DFT results

B3LYP-D4/C-PCM run on the intermediate in the aqueous cleavage of the Si-Si bond of Si(SiH3)(CH3)(OH)-SiH3 (a cluster model of silicon with carbon) by HF, 3 further explicit waters, etchant at 1 mol/L, associative path; at this point: adduct finished: Si(central)–Si(leaving) bond length = 2.496 Å, silicon–fluorine distance in the new bond = 1.827 Å, new bond–leaving group bond angle = 173 deg